| Compound | Space group | Functional | Crystallographic density Dx [g/cc] | Energy above the convex hull of competing phases [meV per atom] | Cohesive energy of the solid [eV/atom] | DOS at the Fermi level [per eV per atom] |
|---|---|---|---|---|---|---|
| thorium manganese boride (ThMnB2) | Pnma | r2SCAN | 9.58 | 119 | 5.71 | 0.30 |